First-principles data

Compound & Case & Method & Remark & Result \\
\hline
4H-SiC & aluminum–vacancy defect pair (AlSi–VSi), on the hexagonal site of Si and the quasi-cubic site of Si, net spin 1 μB at charge 0 and 2 μB at charge -1, in a metastable form at charge 0 & r²SCAN & the same atoms are lower as another defect; may be a broken-symmetry spin state; the spin is unsure; the pair isn't bound at some charges; this method missed its lab check & transition level above valence band (0/-1) 0.33 eV; transition level below conduction band (0/-1) 2.28 eV \\
the gas-phase protolysis NbF2I3 + HI → NbFI4 + HF & - & ωB97X-D3(BJ) & - & reaction entropy at 298 K and 1 bar -3.7 J/(mol K); zero-point contribution to the reaction enthalpy 6.0 kJ/mol \\
Zr adatom on a free-standing 1T-HfS₂ monolayer containing a single top-layer S vacancy & - & rev-vdW-DF2 on r2SCAN+rVV10 geometries & the same calculation in r2SCAN+rVV10 missed its lab check; a site away from the opening is lower & binding energy (at its deepest site, against the free atom, positive if bound) 5.73 eV; energy relative to an adatom on the pristine sheet (at its deepest site) -0.34 eV \\
amorphous In-Ga-Zn oxide (In:Ga:Zn = 5:1:3) & In atom (bonded to 5 O; 3.67 Å from the defect) at an O vacancy (charge +2; the missing O was bonded to 2 In and 1 Ga; nearest metals In at 1.4 Å, In at 2.5 Å, Zn at 2.9 Å, Ga at 3.0 Å and Zn at 3.3 Å) & r²SCAN & not checked against measurements; a learned potential made the glass; includes a lasting rearrangement of the glass; without the cell's charged background, about 0.2 eV higher per unit of positive charge; with the core hole its sign may differ & initial-state In 1s binding-energy shift (relative to its element's mean in the defect-free film) 0.11 eV; initial-state In 1s binding-energy shift (relative to the same atom without the defect) -0.14 eV \\